With r2SCAN+rVV10 on rev-vdW-DF2 geometries, we obtain for an ordered monolayer of the thiol C12H26S (R-SH → RS* + ½ H2, R = dodecyl) on bare θ-TaN(0001), ending in Ta (remark: not checked against measurements; the uncoated surface has a lower, rebuilt form; a small difference, which magnifies errors) a reaction energy per additional molecule as coverage goes from 3.84 to 4.48 nm⁻² (negative if favourable) of -4.1 eV and a reaction energy per additional molecule as coverage goes from 4.48 to 5.38 nm⁻² (negative if favourable) of -1.9 eV.
Calculations on an ordered monolayer of the carboxylic acid C12H25NO2 (R-COOH → RCOO* + H*, R = 11-aminoundecyl, H* on a surface anion) on bare AlN(10-10) with rev-vdW-DF2 (remark: not checked against measurements; a small difference, which magnifies errors) yield a reaction energy per additional molecule as coverage goes from 2.59 to 3.24 nm⁻² (negative if favourable) of -5.6 eV and a reaction energy per additional molecule as coverage goes from 3.24 to 4.32 nm⁻² (negative if favourable) of -3.1 eV.
Calculations on an ordered monolayer of the carboxylic acid C19H38O2 (R-COOH → RCOO* + ½ H2, R = octadecyl) on adsorbate-free TiN(100) with r2SCAN+rVV10 on rev-vdW-DF2 geometries (remark: not checked against measurements; a small difference, which magnifies errors) yield a reaction energy per additional molecule as coverage goes from 3.20 to 3.74 nm⁻² (negative if favourable) of -4.8 eV and a reaction energy per additional molecule as coverage goes from 3.74 to 4.48 nm⁻² (negative if favourable) of -4.1 eV.
With rev-vdW-DF2, we obtain for an ordered monolayer of the phosphonic acid C8H19O3P (R-PO(OH)2 → RPO3H* + ½ H2, R = octyl) on bare WC(0001), ending in W (remark: not checked against measurements; a small difference, which magnifies errors) a reaction energy per additional molecule as coverage goes from 3.42 to 3.90 nm⁻² (negative if favourable) of -4.1 eV and a reaction energy per additional molecule as coverage goes from 3.90 to 4.55 nm⁻² (negative if favourable) of -4.8 eV.
Calculations on an ordered monolayer of the alkene C10H20 (C-H* + R-CH=CH2 → C-CH2CH2R*, R = octyl) on H-terminated (111) face of diamond, one H on every top C atom with rev-vdW-DF2 (remark: not checked against measurements; a small difference, which magnifies errors) yield a reaction energy per additional molecule as coverage goes from 3.65 to 4.56 nm⁻² (negative if favourable) of -1.4 eV and a reaction energy per additional molecule as coverage goes from 4.56 to 5.21 nm⁻² (negative if favourable) of -0.8 eV.
With BEEF-vdW on rev-vdW-DF2 geometries, we obtain for an ordered monolayer of the aminosilane C12H29NSi (O-H* + R-SiMe2(NMe2) → O-SiMe2R* + HNMe2, R = octyl) on Si(111), with one OH on each top Si atom (remark: not checked against measurements; a small difference, which magnifies errors) a reaction energy per additional molecule as coverage goes from 2.23 to 2.61 nm⁻² (negative if favourable) of -1.0 eV.
Calculations on an ordered monolayer of the phosphonic acid C6H6F9O3P (R-PO(OH)2 → RPO3H* + H*, R = 1H,1H,2H,2H-perfluorohexyl, H* on a surface anion) on bare monoclinic WO3(001) with rev-vdW-DF2 (remark: not checked against measurements; a small difference, which magnifies errors; at one density or more, protons moved, so the layer isn't quite the equation's product) yield a reaction energy per additional molecule as coverage goes from 1.84 to 3.69 nm⁻² (negative if favourable) of -2.3 eV.
With optB88-vdW on rev-vdW-DF2 geometries, we obtain for an ordered monolayer of the carboxylic acid C12H22O2 (R-COOH → RCOO* + ½ H2, R = undec-10-enyl) on bare Ru(0001) (remark: not checked against measurements; a small difference, which magnifies errors) a reaction energy per additional molecule as coverage goes from 3.97 to 4.54 nm⁻² (negative if favourable) of -3.1 eV and a reaction energy per additional molecule as coverage goes from 4.54 to 5.29 nm⁻² (negative if favourable) of -2.0 eV.
Calculations on an ordered monolayer of the carboxylic acid C8H8O2 (R-COOH → RCOO* + H*, R = benzyl, H* on a surface anion) on adsorbate-free monoclinic HfO₂(001) surface with rev-vdW-DF2 (remark: not checked against measurements; the surface may rebuild to a lower form; a small difference, which magnifies errors; at one density or more, includes a rearrangement of the surface) yield a reaction energy per additional molecule as coverage goes from 2.53 to 3.79 nm⁻² (negative if favourable) of -2.3 eV.
Calculations on an ordered monolayer of the phosphonic acid C10H6F17O3P (R-PO(OH)2 → RPO3H* + ½ H2, R = 1H,1H,2H,2H-perfluorodecyl) on bare Re(0001) surface with r2SCAN+rVV10 on rev-vdW-DF2 geometries (remark: not checked against measurements; a small difference, which magnifies errors) yield a reaction energy per additional molecule as coverage goes from 2.54 to 3.05 nm⁻² (negative if favourable) of -4.1 eV and a reaction energy per additional molecule as coverage goes from 3.05 to 3.81 nm⁻² (negative if favourable) of -3.8 eV.
With BEEF-vdW on rev-vdW-DF2 geometries, we obtain for an ordered monolayer of the amine C4H11N (R-NH2 → RNH2*, R = butyl) on bare Ir(111) surface (remark: not checked against measurements; a thicker slab probably binds a little more strongly; a small difference, which magnifies errors) a reaction energy per additional molecule as coverage goes from 3.93 to 4.49 nm⁻² (negative if favourable) of -0.7 eV and a reaction energy per additional molecule as coverage goes from 4.49 to 5.24 nm⁻² (negative if favourable) of -0.3 eV.
With r2SCAN+rVV10 on rev-vdW-DF2 geometries, we obtain for an ordered monolayer of the amine C4H11N (R-NH2 → RNH2*, R = butyl) on bare Pt(111) (remark: not checked against measurements; a small difference, which magnifies errors) a reaction energy per additional molecule as coverage goes from 3.75 to 4.28 nm⁻² (negative if favourable) of -0.6 eV and a reaction energy per additional molecule as coverage goes from 4.28 to 5.00 nm⁻² (negative if favourable) of -1.1 eV.
With r2SCAN+rVV10 on rev-vdW-DF2 geometries, we obtain for an ordered monolayer of the sulfonic acid C6H6O3S (R-SO3H → RSO3* + ½ H2, R = phenyl) on bare Rh(111) surface (remark: not checked against measurements; a small difference, which magnifies errors) a reaction energy per additional molecule as coverage goes from 3.22 to 4.02 nm⁻² (negative if favourable) of -2.4 eV and a reaction energy per additional molecule as coverage goes from 4.02 to 4.60 nm⁻² (negative if favourable) of -1.7 eV.
Calculations on an ordered monolayer of the thiol C12H26S (R-SH → RS* + H*, R = dodecyl, H* on a surface anion) on adsorbate-free RuO₂(110) with optB88-vdW on rev-vdW-DF2 geometries (remark: not checked against measurements; r2SCAN+rVV10's magnetism here may be an artefact; a small difference, which magnifies errors; at one density or more, without spin, though the layer may be magnetic) yield a reaction energy per additional molecule as coverage goes from 2.55 to 3.40 nm⁻² (negative if favourable) of -2.6 eV.
With optB88-vdW on rev-vdW-DF2 geometries, we obtain for an ordered monolayer of the thiol C6HF5S (R-SH → RS* + ½ H2, R = pentafluorophenyl) on bare Mo(110) surface (remark: not checked against measurements; a small difference, which magnifies errors; at one density or more, a packing with broken molecules is lower, so the layer may not last) a reaction energy per additional molecule as coverage goes from 2.86 to 3.58 nm⁻² (negative if favourable) of -3.4 eV.
With rev-vdW-DF2, we obtain for an ordered monolayer of the amine C6H7N (R-NH2 → RNH2*, R = phenyl) on bare hexagonal La2O3(0001) (remark: not checked against measurements; a small difference, which magnifies errors) a reaction energy per additional molecule as coverage goes from 2.99 to 3.74 nm⁻² (negative if favourable) of -1.0 eV and a reaction energy per additional molecule as coverage goes from 3.74 to 4.99 nm⁻² (negative if favourable) of -0.2 eV.
Calculations on an ordered monolayer of the alcohol C12H26O (R-OH → RO* + ½ H2, R = dodecyl) on bare Ag(111) surface with rev-vdW-DF2 (remark: not checked against measurements; a small difference, which magnifies errors) yield a reaction energy per additional molecule as coverage goes from 3.97 to 4.63 nm⁻² (negative if favourable) of -0.7 eV and a reaction energy per additional molecule as coverage goes from 4.63 to 5.56 nm⁻² (negative if favourable) of -0.4 eV.
Calculations on an ordered monolayer of the phosphonic acid C11H25O3P (R-PO(OH)2 → RPO3H* + ½ H2, R = undecyl) on bare Ni(111) surface with optB88-vdW on rev-vdW-DF2 geometries (remark: not checked against measurements; a small difference, which magnifies errors) yield a reaction energy per additional molecule as coverage goes from 3.21 to 3.85 nm⁻² (negative if favourable) of -2.5 eV and a reaction energy per additional molecule as coverage goes from 3.85 to 4.81 nm⁻² (negative if favourable) of -3.3 eV.
Calculations on an ordered monolayer of the sulfonic acid C12H26O3S (R-SO3H → RSO3* + ½ H2, R = dodecyl) on adsorbate-free RuAl(110) with BEEF-vdW on rev-vdW-DF2 geometries (remark: not checked against measurements; r2SCAN+rVV10's magnetism here may be an artefact; a small difference, which magnifies errors) yield a reaction energy per additional molecule as coverage goes from 3.19 to 3.99 nm⁻² (negative if favourable) of -1.8 eV.
With optB88-vdW on rev-vdW-DF2 geometries, we obtain for an ordered monolayer of the phosphonic acid C6H7O3P (R-PO(OH)2 → RPO3H* + H*, R = phenyl, H* on a surface anion) on adsorbate-free rutile-type GeO₂(110) (remark: not checked against measurements; sensitive to the slab's thickness; a small difference, which magnifies errors; at one density or more, a proton has passed between the heads, so the equation gives their average form) a reaction energy per additional molecule as coverage goes from 2.80 to 3.74 nm⁻² (negative if favourable) of -1.9 eV.
Calculations on an ordered monolayer of the carboxylic acid C3H6O2 (R-COOH → RCOO* + H*, R = ethyl, H* on a surface anion) on adsorbate-free rutile-type TiO₂(110) with BEEF-vdW on rev-vdW-DF2 geometries (remark: not checked against measurements; sensitive to the slab's thickness; a small difference, which magnifies errors; at one density or more, protons moved, so the layer isn't quite the equation's product) yield a reaction energy per additional molecule as coverage goes from 2.61 to 3.49 nm⁻² (negative if favourable) of -1.0 eV.
Calculations on an ordered monolayer of the carboxylic acid C5H10O2 (R-COOH → RCOO* + H*, R = butyl, H* on a surface anion) on adsorbate-free Cu₂O(111) with BEEF-vdW on rev-vdW-DF2 geometries (remark: not checked against measurements; a non-stoichiometric surface may be more stable; a small difference, which magnifies errors; at one density or more, not every molecule is bonded to the surface; at one density or more, protons moved, so the layer isn't quite the equation's product; at one density or more, includes a rearrangement of the surface) yield a reaction energy per additional molecule as coverage goes from 3.23 to 4.84 nm⁻² (negative if favourable) of -0.6 eV.
Calculations on an ordered monolayer of the carboxylic acid C12H24O3 (R-COOH → RCOO* + H*, R = 11-hydroxyundecyl, H* on a surface anion) on clean wz-ZnO(10-10) surface with rev-vdW-DF2 (remark: not checked against measurements; a small difference, which magnifies errors) yield a reaction energy per additional molecule as coverage goes from 2.98 to 3.98 nm⁻² (negative if favourable) of -2.1 eV and a reaction energy per additional molecule as coverage goes from 3.98 to 4.47 nm⁻² (negative if favourable) of -2.8 eV.
With BEEF-vdW on rev-vdW-DF2 geometries, we obtain for an ordered monolayer of the carboxylic acid C12H24O2 (R-COOH → RCOO* + ½ H2, R = undecyl) on bare Ta(110) surface (remark: not checked against measurements; a small difference, which magnifies errors; at one density or more, a carboxylate has bent over, and binds through its carbon too) a reaction energy per additional molecule as coverage goes from 3.72 to 4.35 nm⁻² (negative if favourable) of -2.8 eV and a reaction energy per additional molecule as coverage goes from 4.35 to 5.21 nm⁻² (negative if favourable) of -1.7 eV.
Calculations on an ordered monolayer of the carboxylic acid C5H10O2 (R-COOH → RCOO* + H*, R = butyl, H* on a surface anion) on bare (0001) surface of α-Al₂O₃ with rev-vdW-DF2 (remark: not checked against measurements; a small difference, which magnifies errors) yield a reaction energy per additional molecule as coverage goes from 2.56 to 3.41 nm⁻² (negative if favourable) of -2.4 eV.
With optB88-vdW on rev-vdW-DF2 geometries, we obtain for an ordered monolayer of the phosphonic acid C18H39O3P (R-PO(OH)2 → RPO3H* + ½ H2, R = octadecyl) on bare Al(111) surface (remark: not checked against measurements; a thicker slab binds a little more weakly; a small difference, which magnifies errors) a reaction energy per additional molecule as coverage goes from 3.63 to 4.15 nm⁻² (negative if favourable) of -4.2 eV and a reaction energy per additional molecule as coverage goes from 4.15 to 4.84 nm⁻² (negative if favourable) of -4.5 eV.
With BEEF-vdW on rev-vdW-DF2 geometries, we obtain for an ordered monolayer of the alcohol C12H26O (R-OH → RO* + H*, R = dodecyl, H* on a surface anion) on bare tetragonal SrTiO3(001), SrO-ended (remark: not checked against measurements; a small difference, which magnifies errors) a reaction energy per additional molecule as coverage goes from 3.30 to 4.95 nm⁻² (negative if favourable) of -1.5 eV.
With BEEF-vdW on rev-vdW-DF2 geometries, we obtain for an ordered monolayer of the thiol C18H38S (R-SH → RS* + ½ H2, R = octadecyl) on bare ZrN(100) (remark: not checked against measurements; a small difference, which magnifies errors) a reaction energy per additional molecule as coverage goes from 3.18 to 3.82 nm⁻² (negative if favourable) of -3.2 eV and a reaction energy per additional molecule as coverage goes from 3.82 to 4.77 nm⁻² (negative if favourable) of -3.1 eV.
With optB88-vdW on rev-vdW-DF2 geometries, we obtain for an ordered monolayer of the aminosilane C8H21NSi (O-H* + R-SiMe2(NMe2) → O-SiMe2R* + HNMe2, R = butyl) on 4H-SiC(0001), with one OH on each top Si atom (remark: not checked against measurements; on the hexagonally stacked one of this polytype's two terraces; a small difference, which magnifies errors) a reaction energy per additional molecule as coverage goes from 2.04 to 2.44 nm⁻² (negative if favourable) of 0.2 eV.
Calculations on an ordered monolayer of the phosphonic acid C12H27O3P (R-PO(OH)2 → RPO3H* + H*, R = dodecyl, H* on a surface anion) on adsorbate-free monoclinic ZrO₂(001) surface with rev-vdW-DF2 (remark: not checked against measurements; the surface may rebuild to a lower form; a small difference, which magnifies errors; at one density or more, includes a rearrangement of the surface; at one density or more, protons moved, so the layer isn't quite the equation's product) yield a reaction energy per additional molecule as coverage goes from 2.48 to 3.73 nm⁻² (negative if favourable) of -3.6 eV.
Calculations on an ordered monolayer of C6H6O (R-OH → RO* + H*, R = phenyl, H* on a surface anion) on bare β-Ga2O3(010) with r2SCAN+rVV10 on rev-vdW-DF2 geometries (remark: not checked against measurements; the uncoated surface has a lower, rebuilt form; a small difference, which magnifies errors) yield a reaction energy per additional molecule as coverage goes from 2.91 to 4.37 nm⁻² (negative if favourable) of -1.9 eV.
With r2SCAN+rVV10 on rev-vdW-DF2 geometries, we obtain for an ordered monolayer of the carboxylic acid C8H8O2 (R-COOH → RCOO* + H*, R = benzyl, H* on a surface anion) on adsorbate-free rutile-type SnO₂(110) (remark: not checked against measurements; sensitive to the slab's thickness; a small difference, which magnifies errors; at one density or more, not every molecule is bonded to the surface; at one density or more, protons moved, so the layer isn't quite the equation's product) a reaction energy per additional molecule as coverage goes from 3.11 to 4.66 nm⁻² (negative if favourable) of -1.0 eV.